DFT results

amorphous Si75K25 oxide; r2SCAN+rVV10 (remark: a learned potential made the glass; the cells have voids); minimum thermal conductivity at 300 K (Cahill-Pohl model) 0.80 W/(m K); κ_min (Cahill-Pohl, high-T limit) 0.87 W/(m K); vL 4.66 km s⁻¹; S-wave velocity 2.69 km s⁻¹
glassy SiLaAlON (32.3 at.% Si, 4.7 at.% La, 2.4 at.% Al, 31.5 at.% O and 29.1 at.% N); r2SCAN+rVV10 (remark: a learned potential made the glass); minimum thermal conductivity at 300 K (Cahill-Pohl model) 1.3 W/(m K); κ_min (Cahill-Pohl, high-T limit) 1.6 W/(m K); vL 7.21 km s⁻¹; S-wave velocity 4.12 km s⁻¹
glassy Se-Sb-Si-Ge (25 at.% Sb, 20 at.% Si and 13 at.% Ge, balance Se); r2SCAN+rVV10 (remark: a learned potential made the glass; its conductivities tend to be high); minimum thermal conductivity at 300 K (Cahill-Pohl model) 0.30 W/(m K); κ_min (Cahill-Pohl, high-T limit) 0.31 W/(m K); vL 2.54 km s⁻¹; S-wave velocity 1.40 km s⁻¹
glassy Se-Sb-Ge (35 at.% Sb and 25 at.% Ge, balance Se); r2SCAN+rVV10 (remark: a learned potential made the glass; its conductivities tend to be high); minimum thermal conductivity at 300 K (Cahill-Pohl model) 0.32 W/(m K); κ_min (Cahill-Pohl, high-T limit) 0.33 W/(m K); vL 2.64 km s⁻¹; S-wave velocity 1.45 km s⁻¹
glassy Ge-Te-As (39 at.% Te and 20 at.% As, balance Ge); r2SCAN+rVV10 (remark: a learned potential made the glass; its conductivities tend to be high); minimum thermal conductivity at 300 K (Cahill-Pohl model) 0.33 W/(m K); κ_min (Cahill-Pohl, high-T limit) 0.33 W/(m K); vL 2.71 km s⁻¹; S-wave velocity 1.50 km s⁻¹
glassy Sb-Se-Sn (35 at.% Se and 6 at.% Sn, balance Sb); r2SCAN+rVV10 (remark: a learned potential made the glass; its conductivities tend to be high); minimum thermal conductivity at 300 K (Cahill-Pohl model) 0.28 W/(m K); κ_min (Cahill-Pohl, high-T limit) 0.29 W/(m K); vL 2.43 km s⁻¹; S-wave velocity 1.33 km s⁻¹
glassy zinc tin germanium oxide (Zn0.75Sn0.16Ge0.09O1.25); r2SCAN+rVV10 (remark: a learned potential made the glass); minimum thermal conductivity at 300 K (Cahill-Pohl model) 0.96 W/(m K); κ_min (Cahill-Pohl, high-T limit) 1.1 W/(m K); vL 5.18 km s⁻¹; S-wave velocity 2.58 km s⁻¹
amorphous Ti38Ge33Ta29 oxide; r2SCAN+rVV10 (remark: a learned potential made the glass); minimum thermal conductivity at 300 K (Cahill-Pohl model) 0.81 W/(m K); κ_min (Cahill-Pohl, high-T limit) 0.87 W/(m K); vL 4.26 km s⁻¹; S-wave velocity 2.40 km s⁻¹
glassy lead bismuth barium tellurium oxide (Pb0.5Bi0.2Ba0.1Te0.2O1.3); r2SCAN+rVV10 (remark: a learned potential made the glass); minimum thermal conductivity at 300 K (Cahill-Pohl model) 0.35 W/(m K); κ_min (Cahill-Pohl, high-T limit) 0.36 W/(m K); vL 2.27 km s⁻¹; S-wave velocity 1.24 km s⁻¹
amorphous Zr54Ta24Ti22 oxide; r2SCAN+rVV10 (remark: a learned potential made the glass); minimum thermal conductivity at 300 K (Cahill-Pohl model) 1.0 W/(m K); κ_min (Cahill-Pohl, high-T limit) 1.1 W/(m K); vL 5.29 km s⁻¹; S-wave velocity 2.83 km s⁻¹
amorphous Ga45In45Zn10 oxide; r2SCAN+rVV10 (remark: a learned potential made the glass); minimum thermal conductivity at 300 K (Cahill-Pohl model) 0.98 W/(m K); κ_min (Cahill-Pohl, high-T limit) 1.1 W/(m K); vL 5.24 km s⁻¹; S-wave velocity 2.67 km s⁻¹
glassy SiC0.053 (mass density 2.349 g cm⁻³); r2SCAN+rVV10 (remark: a learned potential made the glass); minimum thermal conductivity at 300 K (Cahill-Pohl model) 1.1 W/(m K); κ_min (Cahill-Pohl, high-T limit) 1.3 W/(m K); vL 7.95 km s⁻¹; S-wave velocity 4.60 km s⁻¹
glassy hafnium aluminum lanthanum oxide (Hf0.51Al0.34La0.15O1.755); r2SCAN+rVV10 (remark: a learned potential made the glass); minimum thermal conductivity at 300 K (Cahill-Pohl model) 0.99 W/(m K); κ_min (Cahill-Pohl, high-T limit) 1.1 W/(m K); vL 5.22 km s⁻¹; S-wave velocity 2.76 km s⁻¹
glassy Se-As-Sb (24 at.% As and 7 at.% Sb, balance Se); r2SCAN+rVV10 (remark: a learned potential made the glass; its conductivities tend to be high); minimum thermal conductivity at 300 K (Cahill-Pohl model) 0.25 W/(m K); κ_min (Cahill-Pohl, high-T limit) 0.25 W/(m K); vL 2.12 km s⁻¹; S-wave velocity 1.13 km s⁻¹
glassy Si-Ba-O (cation ratio Si:Ba = 84:16); r2SCAN+rVV10 (remark: a learned potential made the glass); minimum thermal conductivity at 300 K (Cahill-Pohl model) 0.86 W/(m K); κ_min (Cahill-Pohl, high-T limit) 0.94 W/(m K); vL 4.77 km s⁻¹; S-wave velocity 2.79 km s⁻¹
amorphous C54H26Si20 at 1.998 g/cm³; r2SCAN+rVV10 (remark: a learned potential made the glass); minimum thermal conductivity at 300 K (Cahill-Pohl model) 1.5 W/(m K); κ_min (Cahill-Pohl, high-T limit) 2.1 W/(m K); vL 8.24 km s⁻¹; S-wave velocity 4.83 km s⁻¹
amorphous Sb20Te66Se14; r2SCAN+rVV10 (remark: a learned potential made the glass; its conductivities tend to be high); minimum thermal conductivity at 300 K (Cahill-Pohl model) 0.23 W/(m K); κ_min (Cahill-Pohl, high-T limit) 0.24 W/(m K); vL 2.18 km s⁻¹; S-wave velocity 1.17 km s⁻¹
amorphous Zn60Sn32Al8 oxide; r2SCAN+rVV10 (remark: a learned potential made the glass); minimum thermal conductivity at 300 K (Cahill-Pohl model) 1.0 W/(m K); κ_min (Cahill-Pohl, high-T limit) 1.1 W/(m K); vL 5.39 km s⁻¹; S-wave velocity 2.73 km s⁻¹
amorphous N55Si40H5 at 2.577 g/cm³; r2SCAN+rVV10 (remark: a learned potential made the glass; the glass is under strong stress); minimum thermal conductivity at 300 K (Cahill-Pohl model) 1.5 W/(m K); κ_min (Cahill-Pohl, high-T limit) 2.2 W/(m K); vL 9.49 km s⁻¹; S-wave velocity 5.78 km s⁻¹
amorphous Si90H10 at 2.199 g/cm³; r2SCAN+rVV10 (remark: a learned potential made the glass); minimum thermal conductivity at 300 K (Cahill-Pohl model) 1.0 W/(m K); κ_min (Cahill-Pohl, high-T limit) 1.2 W/(m K); vL 7.33 km s⁻¹; S-wave velocity 4.28 km s⁻¹
glassy In-Si-O (cation ratio In:Si = 93:7); r2SCAN+rVV10 (remark: a learned potential made the glass); minimum thermal conductivity at 300 K (Cahill-Pohl model) 0.89 W/(m K); κ_min (Cahill-Pohl, high-T limit) 0.99 W/(m K); vL 4.96 km s⁻¹; S-wave velocity 2.50 km s⁻¹
glassy SiAlON (29.8 at.% Si, 11 at.% Al, 24.8 at.% O and 34.3 at.% N); r2SCAN+rVV10 (remark: a learned potential made the glass); minimum thermal conductivity at 300 K (Cahill-Pohl model) 1.5 W/(m K); κ_min (Cahill-Pohl, high-T limit) 2.1 W/(m K); vL 8.71 km s⁻¹; S-wave velocity 5.01 km s⁻¹
amorphous Al53Zr47 oxide; r2SCAN+rVV10 (remark: a learned potential made the glass); minimum thermal conductivity at 300 K (Cahill-Pohl model) 1.3 W/(m K); κ_min (Cahill-Pohl, high-T limit) 1.6 W/(m K); vL 6.95 km s⁻¹; S-wave velocity 3.66 km s⁻¹
glassy SiN0.124 (mass density 2.247 g cm⁻³); r2SCAN+rVV10 (remark: a learned potential made the glass); minimum thermal conductivity at 300 K (Cahill-Pohl model) 1.1 W/(m K); κ_min (Cahill-Pohl, high-T limit) 1.3 W/(m K); vL 7.68 km s⁻¹; S-wave velocity 4.60 km s⁻¹
glassy titanium silicon tantalum oxide (Ti0.51Si0.35Ta0.14O2.07); r2SCAN+rVV10 (remark: a learned potential made the glass); minimum thermal conductivity at 300 K (Cahill-Pohl model) 0.95 W/(m K); κ_min (Cahill-Pohl, high-T limit) 1.1 W/(m K); vL 5.04 km s⁻¹; S-wave velocity 2.90 km s⁻¹
amorphous Sn67Zn33 oxide; r2SCAN+rVV10 (remark: a learned potential made the glass); minimum thermal conductivity at 300 K (Cahill-Pohl model) 0.96 W/(m K); κ_min (Cahill-Pohl, high-T limit) 1.1 W/(m K); vL 5.20 km s⁻¹; S-wave velocity 2.66 km s⁻¹
amorphous Ge50Sb10Sn5Te35; r2SCAN+rVV10 (remark: a learned potential made the glass; its conductivities tend to be high); minimum thermal conductivity at 300 K (Cahill-Pohl model) 0.35 W/(m K); κ_min (Cahill-Pohl, high-T limit) 0.36 W/(m K); vL 2.92 km s⁻¹; S-wave velocity 1.63 km s⁻¹
glassy S-Ga-Ge (14 at.% Ga and 11 at.% Ge, balance S); r2SCAN+rVV10 (remark: a learned potential made the glass; its conductivities tend to be high); minimum thermal conductivity at 300 K (Cahill-Pohl model) 0.38 W/(m K); κ_min (Cahill-Pohl, high-T limit) 0.39 W/(m K); vL 2.89 km s⁻¹; S-wave velocity 1.61 km s⁻¹
amorphous Si79Al12Zr9 oxynitride with 66% N; r2SCAN+rVV10 (remark: a learned potential made the glass); minimum thermal conductivity at 300 K (Cahill-Pohl model) 1.4 W/(m K); κ_min (Cahill-Pohl, high-T limit) 2.0 W/(m K); vL 8.52 km s⁻¹; S-wave velocity 4.87 km s⁻¹
amorphous C66B34 at 2.006 g/cm³; r2SCAN+rVV10 (remark: a learned potential made the glass); minimum thermal conductivity at 300 K (Cahill-Pohl model) 1.7 W/(m K); κ_min (Cahill-Pohl, high-T limit) 3.0 W/(m K); vL 11.5 km s⁻¹; S-wave velocity 6.49 km s⁻¹
amorphous Ti49Ge34Al17 oxide; r2SCAN+rVV10 (remark: a learned potential made the glass); minimum thermal conductivity at 300 K (Cahill-Pohl model) 1.1 W/(m K); κ_min (Cahill-Pohl, high-T limit) 1.2 W/(m K); vL 5.66 km s⁻¹; S-wave velocity 3.12 km s⁻¹
glassy IGTO (In:Sn:Ga = 75:15:10); r2SCAN+rVV10 (remark: a learned potential made the glass); minimum thermal conductivity at 300 K (Cahill-Pohl model) 0.91 W/(m K); κ_min (Cahill-Pohl, high-T limit) 1.0 W/(m K); vL 5.01 km s⁻¹; S-wave velocity 2.55 km s⁻¹